First-principles data

* KBaIrH6 in F-43m: DFT (r2SCAN) volume 14.3 Å³/atom
* OsCd2Na3O6 in C2/m: DFT (r2SCAN) net magnetic moment 0.00 μB/atom